Calculated properties

| Compound | Case | Theory | Remark | Result |
|---|---|---|---|---|
| Ru(C6H6)(chd) adsorbed on Al-terminated RuAl(100) precovered with 6.2 CH3 per nm² | 1.61 nm² cell, chd: 1,3-cyclohexadiene | RPBE//rev-vdW-DF2 | the same calculation in rev-vdW-DF2 missed its lab check on clean surfaces | adsorption energy (negative values indicate binding) 0.60 eV; coverage-induced change in adsorption energy from the clean surface (positive if weaker) 0.39 eV |
| the transition state of the gas-phase protolysis PtF5I + HI → PtF4I2 + HF | triplet path, step 2 of 2 | ωB97X-D3(BJ) | - | MBO of the extra F–H bond between the two reactants 0.14; net Hirshfeld charge on the first reactant moiety -0.65 e; Nα − Nβ on the first reactant fragment 0.43 |